Simulation summary

At the r2SCAN+U shifted to the HSE06 gap level, BiNiUO6 in P-3 shows a refractive index at 589 nm (E ⊥ c) of 2.93 and a nc(589 nm) of 2.10. According to r2SCAN+rVV10 shifted to the HSE06 gap, C16H12Cd3N2O16 in P-1 has a refractive index at 589 nm in a direction 23° from the a axis of 1.60, a refractive index n for 589 nm light polarised at 17° to the c axis of 1.89 and a refractive index n at 27° from [010] (λ = 589 nm) of 1.91. According to r2SCAN+rVV10 shifted to the HSE06 gap, C9H18B10 in P-1 has a refractive index n at 41° from [010] (λ = 589 nm) of 1.72, a refractive index at 589 nm in a direction 21° from the a axis of 1.86 and a refractive index n for 589 nm light polarised at 36° to the c axis of 1.88. At the r2SCAN+U shifted to the HSE06 gap level, V3SnO9 in Cc shows a refractive index at 589 nm in a direction 9° from the a axis of 2.37, a n (λ = 589 nm, E nearly ⊥ ab) of 2.79 and a nb(589 nm) of 3.10. According to r2SCAN shifted to the HSE06 gap, Tl2F3 in C2/m has a nb(589 nm) of 1.91, a refractive index at 589 nm in a direction 43° from the a axis of 1.95 and a refractive index n for 589 nm light polarised at 34° to the c axis of 2.23. At the r2SCAN+rVV10 shifted to the HSE06 gap level, LiBrCl4 in P-1 shows a refractive index at 589 nm in a direction 55° from the a axis of 1.61, a refractive index n at 26° from [010] (λ = 589 nm) of 2.50 and a refractive index n for 589 nm light polarised at 11° to the c axis of 2.80. At the r2SCAN+rVV10 shifted to the HSE06 gap level, HfGeTe4 in Cmc21 shows a refractive index along the a axis at 589 nm of 4.28, a nb(589 nm) of 3.79 and a nc(589 nm) of 4.71. At the r2SCAN shifted to the HSE06 gap level, Cu2GaAlS4 in I-4 shows a refractive index at 589 nm (E ⊥ c) of 2.62 and a nc(589 nm) of 2.61. According to r2SCAN+rVV10 shifted to the HSE06 gap, USrRb2Se4 in P2/m has a refractive index n for 589 nm light polarised at 42° to the c axis of 2.08, a refractive index at 589 nm in a direction 24° from the a axis of 2.22 and a nb(589 nm) of 2.26. According to r2SCAN shifted to the HSE06 gap, K4Cu3H2As4O16 in P21/c has a nb(589 nm) of 1.69, a refractive index at 589 nm in a direction 14° from the a axis of 1.71 and a refractive index n for 589 nm light polarised at 14° to the c axis of 1.74. According to r2SCAN+rVV10 shifted to the HSE06 gap, C16H9ClF3N3O2 in Pc has a refractive index n for 589 nm light polarised nearly normal to the b–c plane of 1.74, a nb(589 nm) of 1.81 and a refractive index n for 589 nm light polarised at 9° to the c axis of 1.92. At the r2SCAN shifted to the HSE06 gap level, Li2Ba2TeO6 in R-3m shows a refractive index at 589 nm (E ⊥ c) of 1.85 and a nc(589 nm) of 1.90.